Simulation summary

When Zr3TiN4 (space group R-3m) is calculated with r²SCAN, the colour CIELAB (L*) is 94, the colour CIELAB (a*) is -3, the colour CIELAB (b*) is 17 and the colour CIELAB (C*) is 17. When Rb4YbI6 (space group R-3c, #167) is calculated with HSE, the calculated band gap is 3.14 eV. We ran r²SCAN on YMnRuSi2 (space group I-4m2, #119) and found that its states at the Fermi level per eV per atom of its element (Y 4d) is 0.30, its states at the Fermi level per eV per atom of its element (Mn 3d) is 0.23, its states at the Fermi level per eV per atom of its element (Ru 4d) is 0.39 and its states at the Fermi level per eV per atom of its element (Si 3p) is 0.11. When LiScGe (space group P-62m, #189) is calculated with r²SCAN, the energy of formation is -0.74 eV per atom.